crystal & system & functional & remark & result \\
\hline
splitting of an adsorbed N$_2$ molecule into 2 N adatoms on O-precovered Rh(111), O coverage 9.9 nm⁻² & supercell area of 1.01 nm² & r2SCAN+rVV10//rev-vdW-DF2 & the same calculation in rev-vdW-DF2 missed its lab check on clean surfaces' barriers; the barrier may be too high, as the path starts above the reactants' lowest state; the layer rearranges into a higher form than its reference, and a lower one may exist; the search may have missed a lower arrangement of the layer; the slab's lower magnetic state isn't used & E$_{TS}$ − E$_{IS}$, with the adsorbed reactant as initial state 3.70 eV; apparent activation energy relative to the gas-phase reactant 3.53 eV \\
the reaction HMe-amd* → Me-amd* + H* on Al/Co-terminated CoAl(110) & HMe-amd: N,N'-dimethylacetamidine, Me-amd: N,N'-dimethylacetamidinate & RPBE//rev-vdW-DF2 & - & E$_{TS}$ − E$_{IS}$, with the adsorbed reactant as initial state 0.51 eV; apparent activation energy relative to the gas-phase reactant 0.29 eV \\
splitting of SiCl$_3$OH* into SiCl$_3$* and OH* on the Mo$_3$Si(110) surface with silicon as the outermost layer & - & rev-vdW-DF2 & this method missed its lab check; the barrier may be too low, as DFT didn't follow the whole path; DFT didn't follow the whole path & E$_{TS}$ − E$_{IS}$, with the adsorbed reactant as initial state 0.27 eV; apparent activation energy relative to the gas-phase reactant -0.31 eV \\
the reaction Al(C2H5)3* → Al(C2H5)2* + C2H5* on Al-terminated θ-CuAl2(001) precovered with 21.9 Cu per nm² & 1.46 nm² cell & RPBE//rev-vdW-DF2 & the surface itself rearranges; the layer rearranges into a lower form than its reference; an adsorbed state may be short-lived; the layer has a lower arrangement that the search missed; counts from the reactant's rearranged layer; the layer is metastable & E$_{TS}$ − E$_{IS}$, with the adsorbed reactant as initial state 0.29 eV \\
bond-breaking step that turns adsorbed CH$_3$OH into adsorbed CH$_2$OH plus hydrogen adatom on Al/Ir-terminated IrAl(110) & - & RPBE//rev-vdW-DF2 & - & E$_{TS}$ − E$_{IS}$, with the adsorbed reactant as initial state 1.01 eV; apparent activation energy relative to the gas-phase reactant 0.76 eV \\
CH$_3$C(N)NC* fragmentation step giving CH$_3$CN* + CN* on an Ir(111) slab & - & RPBE//rev-vdW-DF2 & - & E$_{TS}$ − E$_{IS}$, with the adsorbed reactant as initial state 0.82 eV \\
the reaction (CH3)3CNH2* → (CH3)3CNH* + H* on Si-terminated tetragonal WSi2(112) & - & rev-vdW-DF2 & this method missed its lab check & E$_{TS}$ − E$_{IS}$, with the adsorbed reactant as initial state 1.00 eV; apparent activation energy relative to the gas-phase reactant -0.41 eV \\
the reaction cyclo[CH(CH2CH3)CH2CH2CH2CH2]* → cyclo[C(CH2CH3)CH2CH2CH2CH2]* + H* on Ni-terminated δ-Ni2Si(100) (axes b < a < c) & - & rev-vdW-DF2 & this method missed its lab check & E$_{TS}$ − E$_{IS}$, with the adsorbed reactant as initial state 0.89 eV; apparent activation energy relative to the gas-phase reactant 0.00 eV \\
the reaction CH3NC(CH3)(O)NCH3* → Me-amd* + O* on Ru(10-15) & Me-amd: N,N'-dimethylacetamidinate & r2SCAN+rVV10//rev-vdW-DF2 & the same calculation in rev-vdW-DF2 missed its lab check & E$_{TS}$ − E$_{IS}$, with the adsorbed reactant as initial state 0.59 eV \\
the reaction Ta(NH)Br3* → TaNBr3* + H* on N-terminated ε-TaN(10-11) & - & r2SCAN+rVV10//rev-vdW-DF2 & the same calculation in rev-vdW-DF2 missed its lab check & E$_{TS}$ − E$_{IS}$, with the adsorbed reactant as initial state 0.61 eV \\
conversion of cyclo[CH(SiCl)CHCHCHCH]* to cyclo[CH(Si)CHCHCHCH]* + Cl* over RhSi(011) (MnP prototype, Si-terminated, axes b < a < c) & - & optB88-vdW//rev-vdW-DF2 & the same calculation in rev-vdW-DF2 missed its lab check & E$_{TS}$ − E$_{IS}$, with the adsorbed reactant as initial state 0.22 eV \\
the reaction MoH2(cyclo[C(CH2CH2)CHCHCHCH])(EtCp)* → MoH2(EtCp)* + cyclo[C(CH2CH2)CHCHCHCH]* on Mo(110) & - & r2SCAN+rVV10//rev-vdW-DF2 & the same calculation in rev-vdW-DF2 missed its lab check & E$_{TS}$ − E$_{IS}$, with the adsorbed reactant as initial state 0.30 eV \\
the reaction SiH2F2* → SiHF2* + H* on Si-terminated PtSi(011) (axes b < a < c) & - & optB88-vdW//rev-vdW-DF2 & the same calculation in rev-vdW-DF2 missed its lab check & E$_{TS}$ − E$_{IS}$, with the adsorbed reactant as initial state 0.45 eV; apparent activation energy relative to the gas-phase reactant 0.14 eV \\
reaction RuO* → Ru* + O* on Ru/Si-terminated CsCl-type RuSi(110) & - & rev-vdW-DF2 & this method missed its lab check & E$_{TS}$ − E$_{IS}$, with the adsorbed reactant as initial state 0.68 eV \\
reaction CuO(dmap)* → CuO* + dmap* on Cu(111) & dmap: 1-dimethylamino-2-propoxide & rev-vdW-DF2 & this method missed its lab check & E$_{TS}$ − E$_{IS}$, with the adsorbed reactant as initial state 0.92 eV \\
CH$_3$OH* dissociation to CH$_2$OH* + H* on the (110) face of the γ phase of TiAl, Al-terminated & - & r2SCAN+rVV10//rev-vdW-DF2 & the same calculation in rev-vdW-DF2 missed its lab check; the slab's lower magnetic state isn't used & E$_{TS}$ − E$_{IS}$, with the adsorbed reactant as initial state 1.71 eV; apparent activation energy relative to the gas-phase reactant 0.90 eV \\